Within LDA, sphalerite ZnSe(110) surface (18.3 Å film) is found to have a calculated smallest direct gap of 1.283 eV. As measured, bulk ZnSe (F-43m) has a band gap of 2.7 eV (bulk).